First-principles data

Compound  Space group  System  Theory  Remark  Result
amorphous Si3N4 with 4.3 NH2 and 4.3 NH per nm²  -  reaction N-H* + Hf(OtBu)4 → N-Hf(OtBu)3* + tBuOH (Hf(OtBu)4 = tetrakis(tert-butoxo)hafnium) at a full inhibitor layer of acetylacetone (enol) (bound by Hacac + NH2* → C5H7O2* + NH3; 3.4 per nm²), less one molecule per cell,, 1.16 nm² cell  optB88-vdW//r²SCAN+rVV10  not checked against measurements; a higher saddle may lie on the way; crowded by its periodic images; its edge-sharing tetrahedra may be unusually reactive; one patch of a glass that a learned potential made; the slab has a lower form  barrier height measured from the adsorbed state 3.94 eV
amorphous oxide of In and Zn in the atomic ratio 1:2  -  O atom (bonded to 4 Zn; 3.77 Å from the defect) at an O vacancy (charge +2; the missing O was bonded to 1 In and 3 Zn; nearest metals Zn at 2.0 Å, Zn at 2.2 Å, In at 2.4 Å, Zn at 2.7 Å and Zn at 3.3 Å)  DFT (r2SCAN)  such values missed their lab check; a learned potential made the glass; includes a lasting rearrangement of the glass  NQCC C_Q for ¹⁷O 2.52 MHz; η_Q 0.52
adsorbate-free (111) surface of CoSi2 with Si/Co/Si as its top three atomic layers  -  C atom (bonded to O and 2 C) of intact adsorbed acetylacetone (enol), areal coverage of 0.91 per square nanometer  r²SCAN ΔSCF on r²SCAN+rVV10 geometries  not checked against measurements  core-level C 1s binding-energy shift (relative to C bonded to O and 2 C in gaseous Hacac, 1.31, 1.38 and 1.49 Å from its heavy neighbours, after adding the adsorbate-free surface's work function) -1.81 eV; initial-state part of the C 1s shift (relative to C bonded to O and 2 C in gaseous Hacac, 1.31, 1.38 and 1.49 Å from its heavy neighbours, after adding the adsorbate-free surface's work function) 2.01 eV; final-state (screening) part of the C 1s shift (relative to C bonded to O and 2 C in gaseous Hacac, 1.31, 1.38 and 1.49 Å from its heavy neighbours, after adding the adsorbate-free surface's work function) -3.82 eV
wurtzite AlN co-doped with Ca (25% of cation sites) and Zr (25% of cation sites)  -  zero stress, one Al24Ca12Zr12N48 special quasirandom structure (SQS)  r²SCAN+rVV10  -  volume per cation 26.16 Å³; c/a 1.497; average internal parameter u 0.4027
GaAs (F-43m) at a substitutional Te doping level of 3.4×10²⁰ cm⁻³ (As-site dopant fraction x = 1.56%)  -  periodic dopants in the neutral charge state, lattice vectors of the r2SCAN-relaxed undoped host, spin-orbit effects omitted  TASK on r²SCAN geometries  the same calculation in HSE06 missed its lab check  calculated dopant-induced band-gap change ΔE_g between host-derived band edges 0.009 eV
adsorbed W(CO)6 on amorphous Al2O3 at an OH coverage of 7.2 groups per nm²  -  non-dissociative adsorption, θ = 0.90 nm⁻²  HSE06-D3//r²SCAN+rVV10  not checked against measurements; one small patch, and a learned potential made the glass; the surface is metastable, as it has a lower form; a bond of the surface opens  adsorption energy, defined as E(adsorbate/surface) − E(surface) − E(free adsorbate) -0.91 eV
Zr-substituted perovskite SrTiO3 (1 Zr on Ti sites per 4 formula units)  -  film: (001), lattice clamped to: SrMoO3, space group: P1, axes: pseudocubic a ≤ b, single domain, 0 K, fixed strain  r²SCAN+rVV10 with PBEsol's Born charges and ε∞  this method missed its lab check; for one orientation of the dopants; the cell is polar, so this may be a frozen ferroelectric's response; r2SCAN+rVV10 missed a lab check of how strain shifts anatase's soft mode; omits the quantum motion that keeps real SrTiO3 non-polar  field-induced polarization perpendicular to the film at 1 MV/cm, for the softer field polarity 5.06 μC/cm²; volumetric energy storage density (ESD) at 1 MV/cm across the film thickness in the softer bias polarity 2.72 J/cm³
Sn solute at the Σ9(221)[1-10] STGB in bcc Mo  -  replacing Mo at the most open boundary site, coverage of one solute atom per 0.89 nm²  DFT (r2SCAN)  this method missed its lab check  segregation energy relative to a substitutional site in bulk Mo (negative = favorable segregation) -1.15 eV
isolated Sb⁰–Tl⁰ atom pair  -  lowest state found, referenced to the free atoms  scalar-relativistic r²SCAN  not checked against measurements  pair potential V(r) at r = 0.4 Å 8893.6 eV; pair potential V(r) at r = 0.45 Å 6234.2 eV; pair potential V(r) at r = 0.5 Å 4527.4 eV; pair potential V(r) at r = 0.6 Å 2552.3 eV; pair potential V(r) at r = 0.7 Å 1483.4 eV; pair potential V(r) at r = 0.8 Å 893.5 eV
titanium monosilicide (TiSi)  Pnma, No. 62  freestanding nanowire (growth direction [001], diameter 0.82 nm), 18 atoms/cell, cell formula Ti9Si9  DFT (r2SCAN)  magnetic here, unlike the bulk, perhaps spuriously; a lower magnetic state may have been missed  max. site magnetic moment 0.84 μB; lowest signed atom-resolved magnetic moment (positive along the largest moment) -0.25 μB; Σμ_i over all atoms in the 18-atom cell 0.54 μB
the gas-phase dissociative ionization e⁻ + FeI(CO)3 → FeI(CO)2⁺ + CO + 2 e⁻  -  -  r²SCAN-D4//ωB97X-D3(BJ)  not checked against measurements; a ground state's spin is unsure  thermochemical threshold at 0 K 9.54 eV
F on O's site in amorphous In-Ga-Zn oxide (In:Ga:Zn = 3:1:2)  -  at an O site originally bonded to Ga at 1.95 Å, In at 2.08 Å, In at 2.19 Å, In at 2.27 Å  DD-PBE0  a learned potential made the glass; not checked against measurements; one site in one model  ΔE_rxn of O vacancy filling (½F2 reference, charge 0 → +1, E_F = E_C, negative when favored) -3.00 eV; ΔE_rxn of O vacancy filling (½F2 reference, charge +2 → +1, E_F = E_C, negative when favored) -5.00 eV
rhodium aluminide (RhAl)  Pm-3m, No. 221  freestanding nanowire (growth direction [110], diameter 0.8 nm), 16 atoms/cell, cell formula Al8Rh8  DFT (r2SCAN)  -  density of states at the Fermi level 0.315 states/(eV atom)
Al(CH3CH(CH2)CH3)2(Me-amd) adsorbed on Al/Ir-terminated IrAl(110)  -  Me-amd: N,N'-dimethylacetamidinate  r²SCAN+rVV10//rev-vdW-DF2  the same calculation in rev-vdW-DF2 missed its lab check on binding energies  Gibbs adsorption energy within the harmonic approximation at 200 °C and 10 Pa -0.95 eV; Gibbs adsorption energy within the harmonic approximation at 300 °C and 10 Pa -0.59 eV; Gibbs adsorption energy within the harmonic approximation at 400 °C and 10 Pa -0.23 eV
Q³ α-cristobalite SiO2(101) surface (4.9 SiOH nm⁻²)  -  band of the bend of OH bonded to Si (mixed with the motion of the slab's own bonds; the higher in wavenumber of 2 such; one mode per cell) at the reacting site before the step O-H* + SiH3(NiPr2) → O-SiH3* + HNiPr2, 1.6 nm² supercell  rev-vdW-DF2  not checked against measurements  surface-normal component of the infrared intensity per cell 13 km/mol
isolated Be⁰–Zr⁰ atom pair  -  lowest state found, referenced to the free atoms  scalar-relativistic Hartree-Fock  not checked against measurements  pair potential V(r) at r = 0.8 Å 90.08 eV; pair potential V(r) at r = 0.9 Å 57.61 eV; pair potential V(r) at r = 1 Å 36.89 eV; pair potential V(r) at r = 1.1 Å 23.94 eV; pair potential V(r) at r = 1.2 Å 16.01 eV; pair potential V(r) at r = 1.3 Å 11.16 eV
nickel monosilicide (NiSi)  Pnma, No. 62  MnP-type, b < a < c, uniaxial tension along [010], all other stress components relaxed  DFT (r2SCAN)  -  ε_trans (⊥ load, ⊥ [100]) at ε_axial = +18.8% -14.4 %; ε_trans (⊥ load, ⊥ [100]) at ε_axial = +20% -15.4 %
Ni solute at the (10-11)[1-210] STGB in hcp Ru  -  substitutional at Ru site, 1.52 solute atoms/nm²  r²SCAN + Landauer transport  this method missed its lab check on pure metals' clean boundaries; may not be converged  ΔRA relative to the clean boundary 0.066 fΩ m²; specific resistance (resistance × area) 0.351 fΩ m²; R̄ 36.3 %; area-normalized Landauer conductance 1.035 ×10¹⁵ S/m²
amorphous InGaZnO4  -  O atom (bonded to 2 In, 1 Ga and 1 Zn; 2.91 Å from the defect) at an O vacancy (charge 0; the missing O was bonded to 1 In and 3 Zn; nearest metals Zn at 1.7 Å, Zn at 1.9 Å, In at 2.0 Å, Zn at 2.5 Å and Ga at 3.5 Å)  LAK on r²SCAN geometries  such values missed their lab check; a learned potential made the glass; it may ionize in a larger cell  NQCC C_Q for ¹⁷O -3.37 MHz
Cu  Fm-3m  N-O pair (interstitial N and interstitial O), 108-site supercell, 4.34 Å apart, sharing no host neighbours, N beside 6 Cu, O beside 6 Cu  PBEsol on rescaled r²SCAN geometries  not checked against measurements; may not be converged with the k-mesh  binding energy E_b (positive values indicate an attractive interaction) 0.013 eV
nickel disilicide (NiSi2)  Fm-3m, No. 225  random distribution of interstitial oxygen, defect-to-lattice-site ratio 5.8:100  DFT (PBEsol)  not fully relaxed  d_min(O–O) 2.48 Å; minimum O–Ni nearest-neighbor distance 1.88 Å; minimum O–Si nearest-neighbor distance 1.65 Å; d_min(Ni–Ni) 3.33 Å; minimum Ni–Si nearest-neighbor distance 2.13 Å; d_min(Si–Si) 2.31 Å
an isolated pair of neutral B and Mn atoms  -  lowest electronic state found, spin-unrestricted  scalar-relativistic r²SCAN  -  number of unpaired electrons (n_α − n_β) at r = 0.1 Å 0.00; number of unpaired electrons (n_α − n_β) at r = 0.125 Å 0.00; number of unpaired electrons (n_α − n_β) at r = 0.15 Å 0.00; number of unpaired electrons (n_α − n_β) at r = 0.2 Å 0.00; number of unpaired electrons (n_α − n_β) at r = 0.25 Å 0.00; number of unpaired electrons (n_α − n_β) at r = 0.3 Å 0.00
aqueous cleavage of the Si-Si bond of Si(OH)-Si under the dimer of a nine-atom cage cut from Si(100) and capped with H (a cluster model of silicon) by water  -  alternative associative route rather than the lowest found, in neat water with 3 additional explicit waters  LC-ωPBE-D3(BJ)/SMD//B3LYP-D4  this method missed its lab check  Gibbs free energy barrier at 25 °C (largest rise from the reactants or any preceding minimum) 103.9 kJ/mol
isolated K⁰–Hg⁰ atom pair  -  classical trajectories on the repulsive branch of the lowest potential curve found, at the stated c.m. energy  scalar-relativistic CCSD(T)  not checked against measurements  σ_m at 100 eV 4.70 Å²; σ_m at 300 eV 2.85 Å²; σ_m at 1000 eV 1.55 Å²
Ba-substituted perovskite SrTiO3 (4 Ba on Sr sites per 8 formula units)  -  one quasi-random cell, (001) film at 0% biaxial strain, space group Cc, pseudocubic axes a ≤ b  PBEsol on r²SCAN+rVV10 geometries  this method missed its lab check; for one orientation of the dopants  electronic dielectric constant along a 6.12; bb component of the electronic dielectric tensor 6.12; clamped-ion dielectric constant in the c direction 6.13
gaseous RuO2I  -  name: iododioxoruthenium  binary-encounter-Bethe (BEB) theory on Hartree-Fock orbitals with an ωB97M-V threshold  not checked against measurements; Hartree-Fock's electronic state may differ from DFT's  total ionization cross section at an incident electron energy of 10 eV 0.0243 Å²; total ionization cross section at an incident electron energy of 12 eV 0.766 Å²; total ionization cross section at an incident electron energy of 15 eV 2.18 Å²; total ionization cross section at an incident electron energy of 20 eV 4.48 Å²; total ionization cross section at an incident electron energy of 30 eV 7.81 Å²; total ionization cross section at an incident electron energy of 50 eV 10.5 Å²
gaseous PH2(OSiMe3)  -  name: (trimethylsiloxy)phosphine  CCSD(T)//ωB97X-D3(BJ)  not checked against measurements  vertical IP 9.49 eV; adiabatic IE 8.39 eV
cleavage of the Sc–O bond by HF in water for the Sc(OH)2(H2O)-OSc(OH)2(H2O) cluster model of Sc2O3  -  3 extra explicit H2O, [etchant] = 1 M, incoming ligand coordinates to the metal first  ωB97M-V/SMD//B3LYP-D4  this method missed its lab check; includes the metal's uptake of water; the metal may hold too few waters; forms with a further bridge, which can be much lower, were left out  complexation free energy at 25 °C (reactant complex minus separated reactants) -71.7 kJ/mol; activation free energy from the separated reactants to the first transition state (Sc–F bond formation) at 25 °C -45.7 kJ/mol; relative free energy ΔG of IM1 at 25 °C (bond still intact, new ligand other than water at the metal centre, separated reactants taken as zero) -120.5 kJ/mol; TS2 free energy vs. free reactants (2 H transfers, 25 °C) -73.9 kJ/mol; Gibbs free energy change at 25 °C from the separated reactants to the second intermediate, with the bond intact and a new non-water ligand on the metal center -81.3 kJ/mol; relative Gibbs energy of TS3 (Sc-O scission, 25 °C, separated reactants = 0) -65.8 kJ/mol
one Ru-for-Si substitution 5.3 Å deep in ZrSi2(021) with Si termination  -  axes c < a < b, Ru relaxes off the site  RPBE on rescaled rev-vdW-DF2 geometries  the same calculation in rev-vdW-DF2 missed its lab check on pure metals  formation energy of substitutional Ru on the Si site (referenced to the elemental solids) 0.88 eV
wurtzite AlN with Hf on 2.08% of the cation sites and C on 2.08% of the anion sites  -  stress-free, one quasi-random Al47HfCN47 cell, single domain  hybrid DFT (HSE06)  the same calculation in r2SCAN+rVV10 missed its lab check  piezoelectric charge constant d33 6.3 pm/V; piezoelectric charge constant d31 -2.5 pm/V; piezoelectric charge constant d15 -2.5 pm/V; effective piezoelectric coefficient d33,f of a clamped film along c 4.77 pm/V
gas-phase dissociative ionization e⁻ + AlH3(NCMe) → AlH3 + MeCN⁺ + 2 e⁻  -  NCMe: acetonitrile  CCSD(T)//ωB97X-D3(BJ)  not checked against measurements  thermochemical threshold at 0 K 13.00 eV
SiGe (F-43m) with Sb on 3.12% of the Ge sites (7.3×10²⁰ cm⁻³)  -  ordered alloy, periodic array of neutral dopants, at the undoped r2SCAN lattice, no spin-orbit coupling  DFT (r2SCAN)  not checked against measurements  electron Fermi energy referenced to the conduction band edge 0.228 eV